Calculated properties

## β-CSi, Li at the C position (Li_C), 1 × 10²⁰ defects per cm³ in the +1 charge state, 2 unpaired spins each, lithium displaced to an interstitial-like position next to its vacated site, excluding scattering by free carriers
PBEsol (partly with r²SCAN force constants) + T-matrix and Boltzmann transport results
remark: the same calculation in r2SCAN missed its lab check on dopants that give free carriers; the defect's scattering is probably a little low; leaves out scattering by the defect's spin or reorientation; may not be converged in the phonon mesh; from a small supercell, whose images affect the defect strongly; rough, as an atom is too loosely held to be harmonic; sensitive to a small gap between the defect's levels
lattice thermal conductivity at 300 K (with only the defect's force-constant change): 77.7 W/(m K)